Simulation summary

[transition-state theory on optB88-vdW//r²SCAN+rVV10] bare ruthenium(0001), reaction [CHO2]* + HfCp(NMe2)3 → NMe2* + [CHO2]Hf(C5H5)(NMe2)2* (HfCp(NMe2)3 = (cyclopentadienyl)tris(dimethylamido)hafnium) at a full inhibitor layer of HCOOH (bound by HCOOH → CHO2* + ½ H2; 7.6 per nm²), 1.57 nm² supercell, gas pressure 10 Pa (remark: not checked against measurements; a surface atom is drawn up, over an unknown barrier; from a constrained structure, not a true saddle; its electronic state is in doubt; with estimated vibrations): lg(k/s⁻¹) for the reaction starting from the adsorbed state, 250 °C = -29.9
[LC-ωPBE-D3(BJ)/SMD//B3LYP-D4] NH2OH + Ga(OH)2(NHGa(OH)2(H2O))(H2O) → Ga(OH)2(ONH2)(H2O) + Ga(OH)2(NH2)(H2O) in aqueous solution, undissociated solutes at 1 mol L⁻¹ in pure water, no explicit solvent molecules (remark: checked against only a few measurements): ΔG of reaction (25 °C) = -36.6 kJ mol⁻¹